DFT results

PBE0-D3(BJ) predicts that the gas-phase reaction Co(CH2CHCH2)(CO)3 → Co(CH2CHCH2)(CO)2 + CO (remark: the same calculation in ωB97M-V missed its lab check) has a reaction enthalpy at 298 K of 103.1 kJ/mol and a reaction entropy at 298 K and 1 bar of 154 J/(mol K).